First-principles data

r2SCAN run on Ac2GeF8 (space group C2) finished: volume = 15 A^3/atom
r2SCAN run on Ba8Ge2P (space group C2/m) finished: volume = 42 A^3/atom
r²SCAN+rVV10 run on CrAt3 (space group R-3) finished: volume = 37 A^3/atom
r2SCAN run on Pd12Cu6Se (space group R-3) finished: volume = 14 A^3/atom